We ran DFT-r2SCAN on Cu6AuGe in P-6m2 and found that its copper 3d occupation number per atom is 9.8, its barycentre of the filled part of the Cu 3d band referenced to the Fermi energy is -3.11 eV, its gold 5d occupation number per atom is 9.7, its barycentre of the filled part of the Au 5d band referenced to the Fermi energy is -5.28 eV, its germanium 4s occupation number per atom is 1.6 and its barycentre of the filled part of the Ge 4s band referenced to the Fermi energy is -8.97 eV.
We ran DFT-r2SCAN on the Ca-Mg-Ag compound Ca5Mg4Ag in P4/mmm, #123 and found that its bare conduction-electron plasma energy E_p is 5.28 eV, its unscreened plasma energy (minimum over polarisation directions) is 5.06 eV, its energy of the lowest-lying plasmon is 9.71 eV, its plasmonic quality factor −ε_1/ε_2 at 633 nm is 0.74, its total solar absorptance of an opaque surface is 29 % and its VLT (10 nm film) is 45 %.
We ran DFT-r2SCAN on Nd3Si2O8Cl in Pnma, #62 and found that its second-order elastic constant C11 is 241 GPa, its second-order elastic constant C12 is 66.4 GPa, its second-order elastic constant C13 is 89.4 GPa, its second-order elastic constant C22 is 210 GPa, its second-order elastic constant C23 is 49.0 GPa and its second-order elastic constant C33 is 216 GPa.
We ran r2SCAN+rVV10 on the potassium gallium zirconium bromide KGaZrBr6 in P-31c, #163 and found that its formation energy is -1.4 eV atom⁻¹.
When Pu4PCl5 in C2/m, #12 is calculated with r2SCAN+rVV10, the convex hull distance ΔE_hull is 40 meV per atom, the E_coh is 4.52 eV atom⁻¹, the mass per unit volume is 7.58 g cm⁻³ and the ΔE_f with SOC is -1.982 eV atom⁻¹.
When Tm2Cu(SO4)2(TeO3)2 in P-1 is calculated with DFT-r2SCAN, the n-type DOS effective mass is 19 m₀, the effective DOS N_c (T = 300 K) is 2e+21 per cm³, the separation between the lowest conduction band and the next one of the same spin is 2.14 eV, the effective hole mass for density of states calculations is 17 m₀, the valence band effective density of states N_v at 300 K is 1.8e+21 per cm³ and the valence-band separation E_v1 − E_v2 within the VBM spin channel is 0.33 eV.
We ran DFT-r2SCAN on SrYB2O6 in R-3, #148 and found that its magnetization M is 0.1 μB/atom.
We ran DFT-r2SCAN on the dysprosium manganese silicide DyMnSi in Pnma, #62 and found that its EFG tensor eigenvalue V_zz for Mn is 1.76 ×10²¹ V/m², its η_Q(Mn) is 0.94, its size of the Mn NMR quadrupolar coupling C_Q is 14.1 MHz, its highest Mn NQR frequency is 3.76 MHz, its EFG tensor eigenvalue V_zz for Si is 1.88 ×10²¹ V/m² and its η_Q(Si) is 0.31.
When C10H8Cl2CuN2 in P-1 is calculated with r2SCAN+rVV10, the second-order elastic constant C44 is 7.0 GPa, the second-order elastic constant C55 is 8.4 GPa, the second-order elastic constant C66 is 5.1 GPa, the second-order elastic constant C14 is 0.0 GPa, the second-order elastic constant C15 is -1.6 GPa and the second-order elastic constant C16 is 1.6 GPa.
When K2SnO6H6 in R-3, #148 is calculated with DFT-r2SCAN, the second-order elastic constant C15 is -3.4 GPa.
When the Ni-Zn-Sn compound Ni9Zn2Sn in P4/mmm, #123 is calculated with DFT-r2SCAN, the D(E_F) is 0.67 per eV per atom.
When Ba3TiP3 in Cmce is calculated with r2SCAN+rVV10, the barium 5p occupation number per atom is 6.0, the barycentre of the filled part of the Ba 5p band referenced to the Fermi energy is -14.37 eV, the titanium 3d occupation number per atom is 2.9, the barycentre of the filled part of the Ti 3d band referenced to the Fermi energy is -2.66 eV, the phosphorus 3p occupation number per atom is 4.6 and the barycentre of the filled part of the P 3p band referenced to the Fermi energy is -2.77 eV.